Simulation summary

PBEsol+DMFT gives α-NiS (space group P63/mmc) a maximum PM-phase persistent d-shell moment of 0.183 μ_B, a max. d-shell μ_inst of 1.086 μ_B and a quasi-particle mass in units of the bare band mass of 1.462.
PET-MAD-S 1.6 (machine-learned potential) predicts that VSiC2 (space group R3m) has a G_Hill of 105.1 GPa, an isotropic Young's modulus in the Voigt–Reuss–Hill (VRH) scheme of 272.2 GPa, an elastic tensor component C11 of 392.0 GPa, an elastic tensor component C12 of 118.0 GPa, an elastic tensor component C13 of 149.9 GPa and an elastic tensor component C33 of 374.5 GPa.
PET-OMAD-S (machine-learned potential) predicts that In2B2P3Sb (space group R3m) has a lowest ω_opt(Γ) (< 0 if imaginary) of 40.24 cm-1.
PBEsol predicts that VNiSi (space group C2/m) has a lowest ω_opt(Γ) (< 0 if imaginary) of 152.2 cm-1, an electron-phonon mass enhancement parameter λ of 0.359 and an electronic mean free path at T = 300 K of 3.755 nm.
r²SCAN gives Ti4LiAg (space group P4/mmm) a formation energy from the elements of 0.05 eV per atom.
PBEsol predicts that KLaGe2O6 (space group Imm2) (remark: doubtful) has an orientationally averaged effective hole mass (harmonic average) of 1.205 m0.
LDA predicts that zinc oxide (under biaxial strain of -0.75% in the (10-10) plane) has a calculated direct band gap of 0.744 eV. When unstrained ZnO (wurtzite, P63mc) is measured, the band gap is 3.2 eV.
HISS predicts that FeCo2In2Ga2 (space group Fmmm) has a total magnetic moment per atom of 0.91 μB/atom.
HSE06 predicts that GaAl3AsP2Sb (space group Amm2) has a calculated energy band gap of 1.00 eV.
rVV10 predicts that Ti2Sn3S7Se3 (space group P3m1) (remark: without LO-TO splitting) has a maximum zone-center phonon frequency (no LO-TO splitting) of 341 cm-1.
LDA gives VSn (space group I4/mmm) a density of states within about 0.2 eV of the Fermi energy of 0.720 states/eV per atom and a Fermi velocity averaged over the Fermi surface of 3.160 10⁵ m/s.
r²SCAN predicts that RbInO2 (space group R-3m) has a unit cell dimension a of 3.353 angstrom, a cell parameter along the c axis of 19.22 angstrom, a volumetric mass density of 6.184 g/cc, an average nearest-neighbor distance of 2.389 angstrom, a shortest bond length from Rb to its first coordination sphere of 2.842 angstrom and a distance from Rb to its farthest first-shell neighbor of 2.842 angstrom.
r²SCAN gives chalcopyrite CuInS2 (space group I-42d) (-1.5% biaxial strain in the (001) plane) a calculated direct band gap of 0.369 eV. Measurements on unstrained CuInS2 (chalcopyrite, I-42d) find a band gap of 1.5 eV.
LDA (VWN) gives Bi2S2Se (space group R-3m) an electron band mass of 0.17 m0.
PET-OMAD-S (machine-learned potential) predicts that KNaIn2I2Br2 (space group P2/m) (remark: doubtful: the cell and its end members may not have kept one structure) has an enthalpy of mixing ΔH_mix from the P2/m end members KNaIn2I4 and KNaIn2Br4 of 7.756 meV/atom.
r2SCAN+SOC gives HgZn3STe3 (space group R3m) a formation energy from the elements of -0.49 eV per atom.
PBEsol gives Cd5S4Te (space group R3m) (remark: doubtful) a κ_L along the c axis at 300 K of 2.277 W/mK.
PBEsol+SOC predicts that LiFeF4 (space group I-4) has a calculated energy band gap of 2.29 eV.
r²SCAN gives magnesium selenate (space group I-4) (under biaxial strain of -1.5% in the (001) plane) (remark: without LO-TO splitting) a maximum zone-center phonon frequency (no LO-TO splitting) of 914 cm-1.
HSE06 predicts that Cs2Sb2SeTe3 (space group P1) has a calculated energy band gap of 1.84 eV.
SCAN predicts that AgAlSiSe4 (space group I-4) (+2% uniaxial strain along [001], other dimensions held) has a calculated direct band gap of 2.567 eV.
HSE06 predicts that ScHfN2 (space group P6_3/mmc) has a formation energy from the elements of -1.91 eV per atom.
PBEsol gives WSn2 (space group I4/mcm) a formation energy from the elements of 0.14 eV per atom.
RS-DDH gives InNH2 (space group R3m) a calculated energy band gap of 3.70 eV.